Computed values

Within r²SCAN+rVV10, the reaction O-H* + Hf(NMe2)4 → O-Hf(NMe2)3* + HNMe2 (Hf(NMe2)4 = tetrakis(dimethylamido)hafnium) at a full inhibitor layer of (3-aminopropyl)triethoxysilane (bound by APTES + H* → SiC7H18NO2* + C2H6O; 1.4 per nm²) on a-SiO2 slab with 4.1 surface OH per nm² (1.45 nm² surface unit cell) (remark: not checked against measurements; from a constrained structure, not a true saddle; one patch of a glass that a learned potential made; the slab has a lower form) is found to have a transition-state energy (relative to the separated reactants) of -0.42 eV and an activation barrier (from the adsorbed state) of 0.32 eV.